Calculated properties

With r2SCAN meta-GGA, we obtain for hexagonal Ti3Ni2Au3 [P-62m] an absorptive part of the interband relative permittivity at 3 eV of 18 and an absorptive part of the interband relative permittivity at 5 eV of 6.1.